| Crystal | Symmetry | System | Functional | Result |
|---|---|---|---|---|
| MnPd<sub>10</sub> | C2/m | - | r2SCAN+rVV10 | net spin moment 0.69 μB per atom |
| RbEuS<sub>2</sub>O<sub>8</sub> | C2/c | Br substituting for O (site 2 of 4), 1 in every 32 substituted | HSE06 | substitution energy E<sub>sub</sub> 2.89 eV |
| Sr3Mg4Y | P4/mmm | neutral Y vacancy, 32-atom cell | SCAN+rVV10 | near-Fermi-level density of states (DOS, window half-width ≈ 0.4 eV) 0.892 states/eV per atom |
| Ag<sub>9</sub>Cu | Pmmm | (1 1 0) surface, 4.6 Å thick layer | HSE12s | near-Fermi-level density of states (DOS, window half-width ≈ 0.2 eV) 0.234 states/eV per atom |